First-principles data

C on O's site next to C on O's site in bixbyite In2O3 in Ia-3 (charge +2, atom: C with 1 C at 1.26 Å and 2 In at 2.27 to 2.36 Å, part of the defect) was studied in r2SCAN, where its ground-state partial charge on carbon from Bader analysis equals -0.60 e.
Within r²SCAN on r²SCAN+rVV10 geometries, a C atom (bonded to 3 H and Si; one of 2 alike) of intact adsorbed SiMe2(NMe2)2 on adsorbate-free W(110) (adsorption density 0.88 nm⁻²) (remark: at best metastable, as a reacted form is lower) is found to have a Bader effective charge of carbon in the ground state of -0.76 e, a Bader charge on core-ionised C, counting the hole's positive charge of -1.45 e and an increase in the adsorbate's Bader electron population with the core hole (an overestimate of the charge transfer) of 0.48.
A C atom (in C12H14Hf; bonded to 3 C and Hf; one of 2 alike) of the adsorbed product of the step O-H* + O-Hf(MeCp)2(OMe)* → (O)2Hf(MeCp)2* + MeOH (earlier: Hf(MeCp)2Me(OMe) binds at O-H and loses Me as CH4) on amorphous SiO2 with 4.1 OH groups/nm² (adsorption density 0.69 nm⁻²) was studied in r²SCAN on r²SCAN+rVV10 geometries (remark: one small patch, and a learned potential made the glass; the surface is metastable, as it has a lower form; the product may have lower forms), where its Bader effective charge of carbon in the ground state equals -0.11 e, its Bader charge on core-ionised C, counting the hole's positive charge equals -1.26 e, its increase in the adsorbate's Bader electron population with the core hole (an overestimate of the charge transfer) equals 0.11 and its CLS_max − CLS_min for C 1s over like atoms (initial state) equals 0.07 eV.
A C atom (in C6H14NSi; bonded to H, N and 2 C; one of 2 alike) of reacted SiH3(NiPr2) (split into C6H14NSi (on Ir) and 3 × H (on Ir)) on adsorbate-free Ir(111) (adsorption density 0.98 nm⁻²) was studied in r²SCAN on r²SCAN+rVV10 geometries (remark: other products may be lower), where its Bader effective charge of carbon in the ground state equals 0.41 e and its CLS_max − CLS_min for C 1s over like atoms (initial state) equals 0.06 eV.
Within r²SCAN on r²SCAN+rVV10 geometries, a C atom (bonded to H, O and 2 C) of intact adsorbed iPrOH on Mo(110) surface with a 1/2 ML (2×1) oxygen overlayer in threefold sites (adsorption density 0.89 nm⁻²) is found to have a Bader effective charge of carbon in the ground state of 0.40 e, a Bader charge on core-ionised C, counting the hole's positive charge of -0.67 e and an increase in the adsorbate's Bader electron population with the core hole (an overestimate of the charge transfer) of 0.39.
Within r²SCAN on r²SCAN+rVV10 geometries, a C atom (bonded to 3 H and Al; one of 3 alike) of intact adsorbed AlMe3 on hydroxylated α-Al2O3(0001) surface with 15.3 bridging OH groups per nm² (adsorption density 0.73 nm⁻²) is found to have a Bader effective charge of carbon in the ground state of -0.71 e, a Bader charge on core-ionised C, counting the hole's positive charge of -1.35 e, an increase in the adsorbate's Bader electron population with the core hole (an overestimate of the charge transfer) of 0.08 and a CLS_max − CLS_min for C 1s over like atoms (initial state) of 0.15 eV.
A C atom (bonded to 2 H, N and C; one of 2 alike) of intact adsorbed trimethyl(pyrrolidino)silane on adsorbate-free Ru(0001) (adsorption density 0.99 nm⁻²) was studied in r²SCAN on r²SCAN+rVV10 geometries, where its Bader effective charge of carbon in the ground state equals 0.29 e, its Bader charge on core-ionised C, counting the hole's positive charge equals -0.76 e and its increase in the adsorbate's Bader electron population with the core hole (an overestimate of the charge transfer) equals 0.47.
Within r²SCAN on r²SCAN+rVV10 geometries, a C atom (bonded to H, 2 C and Hf; one of 5 alike) of intact adsorbed HfCp(NMe2)3 on bare NiAl(110) (coverage 1.08 per nm²) (remark: the hole is probably overscreened in this small cell; a charge-transfer final state, so the main line may lie higher) is found to have a Bader charge on core-ionised C, counting the hole's positive charge of -1.31 e and an increase in the adsorbate's Bader electron population with the core hole (an overestimate of the charge transfer) of 0.66.
Within r²SCAN on r²SCAN+rVV10 geometries, a C atom (in C2H6N; bonded to 3 H and N; one of 2 alike) of reacted SiH3(NMe2) (split into SiH3 (on Si) and C2H6N (on Si)) on bare Si(100), with buckled dimers (p(2×2)) (coverage 0.85 per nm²) (remark: other products may be lower) is found to have a Bader effective charge of carbon in the ground state of 0.32 e, a Bader charge on core-ionised C, counting the hole's positive charge of -0.77 e and an increase in the adsorbate's Bader electron population with the core hole (an overestimate of the charge transfer) of 0.22.
Within r²SCAN on r²SCAN+rVV10 geometries, a C atom (in C5MoO5; bonded to O and Mo, and to 2 Ru and Al of the surface) of reacted Mo(CO)6 (split into C5MoO5 (on Al and Ru) and CO (on Al and Ru)) on clean (110)-oriented RuAl surface (adsorption density 1.00 nm⁻²) (remark: other products may be lower) is found to have a Bader effective charge of carbon in the ground state of 0.17 e, a Bader charge on core-ionised C, counting the hole's positive charge of -0.46 e and an increase in the adsorbate's Bader electron population with the core hole (an overestimate of the charge transfer) of 1.04.
A C atom (bonded to H and 2 C; one of 5 alike) of intact adsorbed aniline on ZnO(0001) (wurtzite, hydroxylated, 5.6 bridging OH/nm²) (adsorption density 0.92 nm⁻²) was studied in r²SCAN on r²SCAN+rVV10 geometries (remark: the slab has an unscreened polarization field; a bond of the surface opens), where its Bader effective charge of carbon in the ground state equals -0.06 e, its Bader charge on core-ionised C, counting the hole's positive charge equals -1.27 e, its increase in the adsorbate's Bader electron population with the core hole (an overestimate of the charge transfer) equals 0.19 and its CLS_max − CLS_min for C 1s over like atoms (initial state) equals 0.37 eV.
A C atom (in C7H9Ru; bonded to 2 H and 2 C) of the adsorbed product of the step O-H* + Ru(EtCp)(dmpd) → O-Ru(EtCp)* + Hdmpd (dmpd = 2,4-dimethylpentadienyl) on hydroxylated monoclinic HfO2(-111), with 2.3 terminal OH and 2.3 bridging OH per nm² (coverage 0.76 per nm²) was studied in r²SCAN on r²SCAN+rVV10 geometries (remark: the product may have lower forms), where its Bader effective charge of carbon in the ground state equals 0.06 e, its Bader charge on core-ionised C, counting the hole's positive charge equals -1.07 e and its increase in the adsorbate's Bader electron population with the core hole (an overestimate of the charge transfer) equals 0.17.